Simulation summary

Q: What does r2SCAN+rVV10 give for Al(111) on a Sn-terminated SrSnO3(010) (orthorhombic perovskite type) substrate?
A: The interlayer distance at the interface is 1.48 Å.

Task: estimate the r2SCAN+rVV10 result for Pb(111) on a ZrO2(110) (polar orthorhombic hafnia structure) substrate.
Answer: interlayer distance at the interface 2.61 Å

Q: What does r2SCAN with HSE06 band edges give for CoGa3 on Si(111) (remark: this method failed its lab check)?
A: The Ec − EF at the interface is 0.63 eV and the EF − Ev at the interface is 0.49 eV.

Task: estimate the r2SCAN with HSE06 band edges result for HfPd3 on ZnO(0001) (remark: this method failed its lab check).
Answer: Ec − EF at the interface -0.37 eV and EF − Ev at the interface 2.87 eV

Q: What does r2SCAN+rVV10 give for C2/c Nb2O5(100) on P63/mmc Ru(0001) (remark: carriers leaked into the film; it rests on a soft mode; an idealized interface; this method failed its lab check)?
A: The relaxed-ion inverse interface capacitance is 0.1 m²/F and the ΔEOT (relaxed ions) is 0.0 Å.

Task: estimate the r2SCAN+rVV10 result for cubic YIr2(110) on cubic YNiBi(110).
Answer: minimum atom–atom distance between film and substrate 2.32 Å and interface dipole 0.74 eV

Q: What does HSE06 give for Pt/GaN junction, Pt(311) on GaN(10-10), with Al_Ga at the interface (2.02×10¹⁴/cm²) (remark: an idealized interface; the same calculation in r2SCAN failed its lab check on Si and Ge)?
A: The energy difference ΔE (Ga site in the bulk-like region of GaN minus main interfacial site) is 0.08 eV, the energy relative to the main interface site (Ga site, third atomic layer of GaN) is 0.06 eV and the energy at the Ga site in the second atomic layer of GaN relative to the main interface site is 0.00 eV.

Task: estimate the r2SCAN+rVV10 with HSE06 band edges result for a cubic Ca(100)/orthorhombic AlInN2(100) [wurtzite (11-20)] Schottky contact (remark: this method failed a lab check: a barrier's change between two metals on one substrate).
Answer: Ec − EF at the interface 1.36 eV and EF − Ev at the interface 1.15 eV

Q: What does r2SCAN+rVV10 give for tetragonal Ti5Te4(100) on orthorhombic AlInN2(010) [wurtzite (10-10)] (remark: this method failed a lab check: work of separation)?
A: The W_sep is 0.88 J m⁻².

Task: estimate the r2SCAN+rVV10 with HSE06 band edges result for the tetragonal KrF2(112)/cubic BaSnO3(110) interface.
Answer: VBO (film relative to the substrate) -1.63 eV and CBO (film relative to the substrate) 0.43 eV

Q: What does r2SCAN+rVV10 give for Pm-3m CuAu3(100) on P63/mmc Pt2Si3(10-10)?
A: The W_sep is 2.55 J m⁻², the minimum atom–atom distance between film and substrate is 2.26 Å and the contact potential across the interface is 0.03 eV.

Q: What does r2SCAN+rVV10 give for pyrochlore Bi2Ru2O7(110) on cubic YMg(110)?
A: The W_sep is 5.37 J m⁻², the minimum atom–atom distance between film and substrate is 1.95 Å and the contact potential across the interface is 1.34 eV.